Simulation summary

[r2SCAN+rVV10] monoclinic InSe(001) surface, Se termination above In: calculated energy gap at the surface = 1.26 eV
[r2SCAN] AsBePSn(010) surface (space group I212121, No. 24), As termination above half a plane of P and Be2Sn2: calculated energy gap at the surface = 0.99 eV
[r2SCAN] Mg3O11Ta6(0001) surface (space group P-3m1, No. 164), half a plane of Mg termination above Mg and 3 O: calculated energy gap at the surface = 0.00 eV
[r2SCAN] ilmenite MgO3Ti(10-14) surface, O termination above 2 O: calculated energy gap at the surface = 3.63 eV
[r2SCAN+U] BMn2O4(10-1) surface (space group P21/c, No. 14), O (out of Mn2O3B) termination above Mn2O2B (out of Mn2O3B) and O: calculated energy gap at the surface = 0.84 eV
[r2SCAN] SrPt2S4 (space group P21/m), (010) surface, ending in half a plane of PtS2 over SrPtS2, PtS2 and SrPtS2: calculated energy gap at the surface = 0.77 eV
[r2SCAN+U] Zn2Fe(PO4)2·4H2O(102) surface (space group P21/c, No. 14), O termination above H: calculated energy gap at the surface = 2.77 eV
[r2SCAN+U] ludwigite-type BFeNi2O5(201) surface, half a plane of Ni termination above 5 O: calculated energy gap at the surface = 1.39 eV
[r2SCAN] Ba2O6TiZr(110) surface (space group Fm-3m, No. 225), 2 O termination above Ba2ZrTiO2: calculated energy gap at the surface = 2.39 eV
[r2SCAN] Mg2PdO4 (space group Cmmm), (110) surface, ending in half a plane of Mg over 2 O: calculated energy gap at the surface = 1.99 eV
[r2SCAN] BBaLaS4(10-1) surface (space group P21/m, No. 11), La termination above 2 S: calculated energy gap at the surface = 2.59 eV
[r2SCAN] H2MgO8Se2(001) surface (space group P21/c, No. 14), O termination above H, O (out of SeO), Se (out of SeO), O and O: calculated energy gap at the surface = 3.80 eV
[r2SCAN] H13LiMg4Ru2(10-11) surface (space group P63/mmc, No. 194), MgH termination above MgH3: calculated energy gap at the surface = 2.41 eV
[r2SCAN+rVV10] vacancy-ordered double perovskite Cl6Rb2Zr(331) surface (space group Fm-3m, No. 225), 2 Cl (out of RbCl3) termination above RbCl (out of RbCl3) and Zr: calculated energy gap at the surface = 3.84 eV
[r2SCAN] La2O2Se (space group P-3m1), (10-10) surface, ending in half a plane of Se over LaO: calculated energy gap at the surface = 2.49 eV
[r2SCAN] Ba3Er2Cu2PtO10 (space group C2/m), (11-1) surface, ending in O over BaCu (remark: 4f levels left out): calculated energy gap at the surface = 0.64 eV
[r2SCAN] IrK2Na2O4(10-2) surface (space group P21/c, No. 14), K termination above Na: calculated energy gap at the surface = 1.10 eV
[r2SCAN] AgF5Pt(010) surface (space group C2/c, No. 15), 2 F termination above Ag: calculated energy gap at the surface = 0.48 eV
[r2SCAN+rVV10] Al2SeTe2(010) surface (space group Imm2, No. 44), AlTe termination above Se: calculated energy gap at the surface = 2.11 eV
[r2SCAN+U+rVV10] NiO8Re2(11-1) surface (space group C2/m, No. 12), O termination above O and O: calculated energy gap at the surface = 3.68 eV
[r2SCAN] F6SrZn2(10-10) surface (space group P-31m, No. 162), half a plane of SrF2 termination above Zn: calculated energy gap at the surface = 5.06 eV
[r2SCAN] Ba2NH (space group R-3m), (10-14) surface, ending in Ba over NH: calculated energy gap at the surface = 1.35 eV
[r2SCAN+rVV10] InSiTe3 (space group P-31m), (10-13) surface, ending in Te over Te, SiTe, In, Te and Te: calculated energy gap at the surface = 0.65 eV
[r2SCAN+rVV10] Cl4K2Mg(101) surface (space group I4/mmm, No. 139), half a plane of Cl termination above K: calculated energy gap at the surface = 5.47 eV
[r2SCAN] CFLaN2(100) surface (space group Cmcm, No. 63), CFLaN2 termination above CFLaN2: calculated energy gap at the surface = 3.12 eV
[r2SCAN] ZnGeAsP (space group I212121), (001) surface, ending in half a plane of As over ZnGe: calculated energy gap at the surface = 0.66 eV
[r2SCAN+rVV10] PdS3Si(20-1) surface (space group C2/m, No. 12), S termination above Pd: calculated energy gap at the surface = 1.33 eV
[r2SCAN] K3NpO4(OH)2·2H2O(001) surface (space group P21/c, No. 14), O2H termination above H: calculated energy gap at the surface = 1.66 eV
[r2SCAN] O6Rh2Sr(10-11) surface (space group P-31m, No. 162), 2 O termination above Rh: calculated energy gap at the surface = 0.23 eV
[r2SCAN] BaO6Ta2(110) surface (space group Pbam, No. 55), half a plane of Ba termination above O: calculated energy gap at the surface = 3.47 eV
[r2SCAN] CaO5Ti2(100) surface (space group Pbam, No. 55), 2 O termination above Ca and TiO2: calculated energy gap at the surface = 2.87 eV
[r2SCAN] GeO5ScY(110) surface (space group C2/c, No. 15), O termination above YGeO: calculated energy gap at the surface = 4.20 eV